Ti–O bond cleavage in Ti(OH)₃-OTi(OH)₃ (a cluster model of TiO₂) by HBr in aqueous solution (via initial addition of the incoming ligand to the metal, 1 M etchant as a preformed complex, 3 added explicit waters) was studied in LC-ωPBE-D3(BJ)/SMD//B3LYP-D4 (remark: this method missed its lab check; the change with temperature is unreliable; the metal has fewer neighbors than in many solids, so may react far more easily than its film; the metal may hold too few waters; ωB97M-V's barriers on metals are below measured ones; forms with a further bridge, which can be much lower, were left out), where its log10 of the Eyring rate per bond in s⁻¹ (80 °C, 1 mol/L of preassociated etchant) equals 5.3.
One impact of a neutral 15 eV He atom on pristine tungsten (100) surface (θ = 0° from the surface normal, impact parameters b_1 = 1.46 Å and b_2 = 1.59 Å (both top-layer W), T_slab = 0 K, depth = 0 at the topmost host atom, negative above) was studied in r2SCAN molecular dynamics (remark: one trajectory, not a mean), where its gain in potential energy (at 0.5 fs) equals 0.06 eV, its gain in potential energy (at 2.9 fs) equals 0.21 eV, its gain in potential energy (at 5.4 fs) equals 0.62 eV, its gain in potential energy (at 7.9 fs) equals 1.63 eV, its gain in potential energy (at 10.5 fs) equals 4.28 eV and its gain in potential energy (at 13.6 fs) equals 7.01 eV.
An O atom (bonded to 3 In and 1 Zn; 3.06 Å from the defect) at interstitial H (charge +1; as a hydroxyl; nearest metals Zn at 2.3 Å, Zn at 2.5 Å, In at 2.6 Å, Zn at 2.9 Å and In at 2.9 Å) in amorphous In-Zn oxide (In:Zn = 1:1) was studied in HSE06 on r2SCAN geometries (remark: such values missed their lab check; a learned potential made the glass), where its quadrupole coupling C_Q of ¹⁷O equals 3.03 MHz.
Within PBE0-D3(BJ)//ωB97X-D3(BJ), the gas-phase ligand exchange Cu(iPr-amd) + AlH(CH3)2 → CuH + Al(iPr-amd)(CH3)2 (iPr-amd: N,N'-diisopropylacetamidinate) (remark: not checked against measurements) is found to have a transition-state enthalpy at 298 K (relative to the separated reactants, singlet path, step 2 of 2) of -232.5 kJ/mol.
complex of Hf_W and a nearby H adatom in unsupported monolayer 2H-WSe₂ was studied in r2SCAN+rVV10 (remark: the same atoms are lower as another defect; not checked against measurements), where its binding energy (positive if they attract) (between neutral defects) equals 1.45 eV.
Within LAK on r2SCAN geometries, a Zn atom (bonded to 4 O; 3.59 Å from the defect) at an O vacancy holding two H (charge +2; as one H on metal and a hydroxyl; the missing O was bonded to 2 In and 2 Zn; nearest metals In at 2.0 Å, Zn at 2.5 Å, In at 2.8 Å, Zn at 3.1 Å and Zn at 3.5 Å) in amorphous In-Ga-Zn oxide (In:Ga:Zn = 1:1:2) (remark: such values missed their lab check; a learned potential made the glass) is found to have a quadrupole coupling C_Q of ⁶⁷Zn of 21.2 MHz.
Within DFT-r2SCAN, an O vacancy with added H and F near the interface of amorphous Al2O3 on amorphous InGaZnO4 (1.5 Å into the amorphous InGaZnO4 from interface 1) (remark: one site in one model; a nearby site is lower; a lower state of another sort isn't counted; a lower structure may be missing; not checked against measurements) is found to have a passivation reaction energy (negative if exothermic) exchanging atoms with H2 molecules and F2 molecules (Fermi level at mid-gap of amorphous InGaZnO4) of -5.46 eV and a passivation reaction energy (negative if exothermic) from HF (Fermi level at mid-gap of amorphous InGaZnO4) of -2.64 eV.
The recoil ejection of Al from the surface of clean AlN(10-10) (momentum imparted along the outward normal to Al lying 0.21 Å below the uppermost atom and held to the surface by 3 Al-N bonds, 0.93 nm² surface cell at 0 K) was studied in r2SCAN molecular dynamics (remark: not checked against measurements), where its threshold recoil energy equals 13.7 eV and its ratio of the threshold recoil energy to the frozen-atom removal energy equals 1.17.
Within DFT-PBEsol, gallium on the zirconium site in B1 ZrN (remark: not checked against measurements) is found to have a change in formation energy at a hydrostatic volume change of -1.5% of -71 meV, a change in formation energy at a hydrostatic volume change of +1.5% of 61 meV, a change in formation energy at -2% biaxial strain in the (001) plane of -208 meV, a change in formation energy at +2% biaxial strain in the (001) plane of 80 meV, a change in formation energy at -1% strain under uniaxial stress along [100] of -39 meV and a change in formation energy at +1% strain under uniaxial stress along [100] of 22 meV.
the reaction RuO(MeCp)* → RuO* + (MeCp)* on Ru(0001) was studied in RPBE//rev-vdW-DF2 (remark: DFT didn't follow the whole path), where its activation barrier from the adsorbed reactant equals 1.94 eV.
Ag on Hf's site in HfO2 (space group Pca21) was studied in DD-RSH-CAM, where its zero phonon line (electron capture at charge -2) equals 3.62 eV, its relaxation energy (electron capture at charge -2) equals 1.20 eV, its mean phonon energy (electron capture at charge -2) equals 69 meV, its lower bound on the Huang Rhys factor (electron capture at charge -2) equals 17.5, its classical barrier to nonradiative capture (electron capture at charge -2) equals 1.22 eV and its emission peak if radiative (electron capture at charge -2) equals 2.42 eV.
Within transition-state theory on HSE06-D3(BJ)//r2SCAN+rVV10, the reaction O-HfCl3* + H2 → O-HfHCl2* + HCl (co-reactant's ligand exchange; following O-H* + HfCl4 → O-HfCl3* + HCl; the grafted Hf is bonded to one O and one OH of the surface) on α-cristobalite SiO2(101) with 4.9 single silanols per nm² (1.63 nm² cell) (remark: r2SCAN+rVV10 missed its lab check on barriers; the products lie above the transition state) is found to have a log10 of the rate of crossing the barrier in s⁻¹ (from the gas at 1 Torr, per free site, 100 °C) of -18.0, a log10 of the rate of crossing the barrier in s⁻¹ (from the gas at 1 Torr, per free site, 200 °C) of -13.5, a log10 of the rate of crossing the barrier in s⁻¹ (from the gas at 1 Torr, per free site, 300 °C) of -10.5 and a log10 of the rate of crossing the barrier in s⁻¹ (from the gas at 1 Torr, per free site, 400 °C) of -8.5.
Within transition-state theory on r2SCAN+rVV10, the reaction [C4H9S]* + SiH3(NiPr2) → NiPr2* + [C4H9S]SiH3 (SiH3(NiPr2) = (diisopropylamino)silane) at a full inhibitor layer of butanethiol (bound by BuSH → C4H9S* + ½ H2; 6.1 per nm²), less one molecule per cell, on clean (111) surface of copper (1.48 nm² periodic slab, gas held at 10 Pa) (remark: not checked against measurements; a surface atom is drawn up, over an unknown barrier; from a constrained structure, not a true saddle; the final products' energy is unknown; with estimated vibrations) is found to have a log10 of the net rate per site in s⁻¹, ignoring competing reactions (150 °C) of -36.4, a log10 of the net rate per site in s⁻¹, ignoring competing reactions (250 °C) of -29.7 and a log10 of the net rate per site in s⁻¹, ignoring competing reactions (350 °C) of -25.1.
The initial uptake of tetrakis(dimethylamido)hafnium after the inhibitor butanethiol (100 Pa; a full layer wherever it stays) on pristine Pt(111) compared to a-HfO₂ with a surface OH density of 6.7 per nm² (precursor gas at 10 Pa) was studied in transition-state theory on optB88-vdW//r2SCAN+rVV10 (no better than guessing on published processes) (remark: r2SCAN+rVV10 missed its lab check on sticking probabilities; first steps on ideal surfaces, not a film's selectivity; one patch of a glass that a learned potential made; the limits are for a further step that takes 1 s or no time; this approach missed its lab check on selectivity; uptake on HfO2 may be too low; uptake on Pt(111) is rough), where its lower limit of log10 of the uptake rate on Pt(111) over that on HfO2 (150 °C) equals -29.0, its lower limit of log10 of the uptake rate on Pt(111) over that on HfO2 (250 °C) equals -25.4, its lower limit of log10 of the uptake rate on Pt(111) over that on HfO2 (350 °C) equals -22.9, its upper limit of log10 of the uptake rate on Pt(111) over that on HfO2 (150 °C) equals -25.6, its upper limit of log10 of the uptake rate on Pt(111) over that on HfO2 (250 °C) equals -20.5 and its upper limit of log10 of the uptake rate on Pt(111) over that on HfO2 (350 °C) equals -17.0.
Within r2SCAN-D4//PBE0-D3(BJ), the gas-phase reaction [Ag(OMe)]2 → 2 Ag(OMe) (remark: not checked against measurements) is found to have a dissociation enthalpy at 298 K of 164.8 kJ/mol.
Within r2SCAN-D4//ωB97X-D3(BJ), gaseous Ti(NMe2)(OH) (name: (dimethylamido)(hydroxo)titanium) (remark: the singlet is spin-contaminated, so the true gap is probably about twice this) is found to have an electronic energy of the singlet relative to the triplet of 0.37 eV.
Within HSE06-D3(BJ) on r2SCAN+rVV10 geometries, one Si atom on free-standing graphene with a divacancy (remark: r2SCAN+rVV10 missed the one such barrier measured; partly strain, at r2SCAN+rVV10's lattice constant) is found to have an energy relative to the free atom (at the transition state for passing through) of -2.52 eV.
Within LAK on r2SCAN geometries, an O atom (bonded to 4 Zn; 3.34 Å from the defect) at an O vacancy (charge 0; the missing O was bonded to 2 In and 2 Zn; nearest metals Zn at 1.6 Å, Zn at 1.8 Å, In at 1.9 Å, In at 2.8 Å and Zn at 2.9 Å) in amorphous In-Zn oxide (In:Zn = 1:3) (remark: such values missed their lab check; a learned potential made the glass; the sign means little, as η is near 1) is found to have a quadrupole coupling C_Q of ¹⁷O of 2.40 MHz.
LuRuB4 (space group Pbam) (r2SCAN structure, axes c < a < b) was studied in r2SCAN+SOC, where its ballistic conductance per area (across the (111) plane) equals 0.245 ×10¹⁵ S/m².
the He–Mn pair (neutral atoms, isolated) (lowest electronic state identified) was studied in scalar-relativistic r2SCAN, where its highest occupied orbital energy (0.6 Å apart) equals -5.28 eV, its highest occupied orbital energy (0.7 Å apart) equals -5.01 eV, its highest occupied orbital energy (0.8 Å apart) equals -4.62 eV, its highest occupied orbital energy (0.9 Å apart) equals -4.37 eV, its highest occupied orbital energy (1 Å apart) equals -4.13 eV and its highest occupied orbital energy (1.1 Å apart) equals -3.84 eV.
Ti at the Σ19 (116)[1-10] symmetric tilt grain boundary in bcc Mo (on a Mo site at a distance of 3.3 Å from the grain boundary plane, 1 solute atom per 0.61 nm² of boundary) was studied in DFT-r2SCAN (remark: this method missed its lab check), where its segregation energy from a substitutional site in bulk Mo (negative if bound) equals 0.08 eV.
Within LAK on r2SCAN geometries, an O atom (bonded to 4 Zn; 3.22 Å from the defect) at interstitial H (charge -1; as H on metal; nearest metals Ga at 1.6 Å, Zn at 2.6 Å, Zn at 2.9 Å, Zn at 3.0 Å and Zn at 3.0 Å) in amorphous In-Ga-Zn-O (In:Ga:Zn = 1:1:4) (remark: such values missed their lab check; a learned potential made the glass; usually not the lowest form at this charge; the sign means little, as η is near 1) is found to have a quadrupole coupling C_Q of ¹⁷O of -2.34 MHz.
Within ωB97M-V/C-PCM//B3LYP-D4 with no outer waters, the solution-phase equilibrium SO₃²⁻ + [Cu(H₂O)₆]²⁺ ⇌ [Cu(SO₃)(H₂O)₃]⁰ + 3 H₂O (solvent: water) (ligand, in any protonation state: sulfite) (remark: the same calculation in ωB97M-V/SMD missed its lab check) is found to have a log10 of the binding constant at 25 °C of 26.5.
the gas-phase oxidative addition CoCp(CO) + HCl → CoHCpCl(CO) was studied in r2SCAN-D4//ωB97X-D3(BJ) (remark: the same calculation in ωB97M-V missed its lab check on transition metals' reaction enthalpies; a species has a lower, rearranged form), where its reaction enthalpy at 298 K equals -95.0 kJ/mol.
Within r2SCAN+rVV10, an unsupported 6-cation-layer Hf₀.₅Zr₀.₅O₂ (010) slab cleaved from the monoclinic P21/c phase (Hf and Zr ordered on alternate planes, 2 peroxide-forming O added to each side of the 27 Å² slab cell) (remark: not checked against measurements) is found to have a mean bond length in cation layer 1 (counted from the surface, mean of both faces) of 2.175 Å, a mean bond length in cation layer 2 (counted from the surface, mean of both faces) of 2.143 Å and a mean bond length in cation layer 3 (counted from the surface, mean of both faces) of 2.128 Å.
the decomposition of adsorbed SiOC(CH₃)(CHC(CH₃)(O)) to adsorbed acetylacetonate and adsorbed atomic silicon on the (211) surface of rhodium (acac: acetylacetonate) was studied in rev-vdW-DF2 (remark: not checked against measurements), where its reaction energy (each species adsorbed separately) equals 0.32 eV.
Within ωB97M-V/SMD//B3LYP-D4, the cleavage of the Si–N bond of Si(NH₂)₂-NH in cyclic Si(NH₂)₂NH(SiH₂NH)₂, a cluster model for silicon nitride, by aqueous OH⁻ (associative pathway, 3 additional explicit waters, etchant concentration 1 mol/L) (remark: this method missed its lab check; ωB97M-V's Si-N barriers are far below those from measured etch rates) is found to have a Gibbs energy barrier at 25 °C (largest rise from the reactants or any minimum reached first) of 69.3 kJ/mol, a log10 of the Eyring rate per bond in s⁻¹ (25 °C, 1 mol/L of etchant) of 0.7 and a log10 of the second-order Eyring rate constant per bond in L mol⁻¹ s⁻¹ (25 °C, dilute limit) of 0.7.
Within harmonic transition-state theory on RPBE//rev-vdW-DF2, the elementary step CCHCHCHCCHC* + * → CHCCHCHCHC* + C* on Ir(111) is found to have a log10 of the forward rate constant in s⁻¹ (200 °C) of -0.7, a log10 of the forward rate constant in s⁻¹ (300 °C) of 1.9, a log10 of the forward rate constant in s⁻¹ (400 °C) of 3.7 and a log10 of the backward rate constant in s⁻¹ (300 °C, per site at unit coverages) of 2.4.
Ti-site co-substituted SrTiO₃ perovskite (1 Zn + 2 Nb, 4-f.u. cell) (minimum-energy configuration among those examined, symmetry P1, at zero applied stress) was studied in DD-PBE0 on r2SCAN+rVV10 geometries (remark: not checked against measurements), where its calculated band gap equals 3.30 eV.
Hf-doped InGaZnO₄ (R3m, 6.25% of In sites, 7.7×10²⁰ cm⁻³) (crystal with Ga and Zn in separate layers, periodic array of neutral dopants, at the undoped r2SCAN lattice, site symmetry 3m, no spin-orbit coupling) was studied in LAK on r2SCAN geometries (remark: the same calculation in HSE06 missed its lab check; another form is close in energy, and other methods may prefer it), where its optical effective mass along c (undoped host with as many electrons in rigid bands) equals 0.400 m_e and its optical effective mass perpendicular to c (undoped host with as many electrons in rigid bands) equals 0.391 m_e.
an adlayer of WCp on Si-terminated tetragonal WSi2(112) (in-plane cell area 1.24 nm²) was studied in optB88-vdW//rev-vdW-DF2 (remark: not checked against measurements), where its mean formation energy per adsorbate (0.8 per nm², against W(s), CH4(g) and H2(g)) equals 3.91 eV, its mean formation energy per adsorbate (1.6 per nm², against W(s), CH4(g) and H2(g)) equals 3.92 eV, its mean formation energy per adsorbate (2.4 per nm², against W(s), CH4(g) and H2(g)) equals 3.96 eV, its mean formation energy per adsorbate (3.2 per nm², against W(s), CH4(g) and H2(g)) equals 3.98 eV and its mean formation energy per adsorbate (4.0 per nm², against W(s), CH4(g) and H2(g)) equals 4.54 eV.
One HCl molecule in amorphous SiOCN with 11% H (modelled as Si40O40N18C10H14) (at one cell's lowest site, centred 2.79 Å from the nearest atom of the undisturbed glass, closest contact H to O 1.88 Å) was studied in rev-vdW-DF2 on r2SCAN+rVV10 geometries (remark: not checked against measurements; the glass is a bond-switching model; for the intact gas, which may also react with the glass), where its solution energy (from the free gas, negative if bound) equals -0.55 eV.